Simulation summary

[HSE06+D3] BiAl2Se4 [P4/nnc, #126]: calculated smallest valence-to-conduction band separation at the same k-point = 3.04 eV, density = 5.44 g/cm3, energy above the convex hull of competing phases = -16 meV/atom
[r2SCAN] pyrite-type nickel diarsenide (211) surface [Pa-3, #205], no spin: surface energy σ = 1.12 J/m2